First-principles data

Formula, Case, Theory, Remark, Core-level Ga 2p3/2 binding-energy shift (relative to the substrate's own line) [eV], Initial-state part of the Ga 2p3/2 shift (relative to the substrate's own line) [eV], Final-state (screening) part of the Ga 2p3/2 shift (relative to the substrate's own line) [eV]
bare (010)-oriented β-Ga₂O₃ surface, "surface Ga atom (bonded to H and 3 O; level with the adsorbate-free surface's top heavy atom) beside reacted trisilylamine (split into H8NSi3 (on Ga and O) and H (on Ga)), adsorbed at a surface density of 0.73 × 10¹⁴ per cm²", r2SCAN ΔSCF on r2SCAN+rVV10 geometries, "its lab check passed, but had no case like this; the surface is metastable, as it has a lower form; other products may be lower", 0.15, 0.29, -0.14